DFT results

Task: estimate the r²SCAN+rVV10 result for MgIn2SnAs4 in I-42m.
Answer: ab-plane effective electron mass 0.059 m_e and effective mass of electrons along the crystallographic c axis 0.062 m_e

Q: What does DFT (r2SCAN) give for CrRh2Zn in P4/mmm?
A: The (ρλ)_max (worst transport axis) is 46.0 ×10⁻¹⁶ Ω m².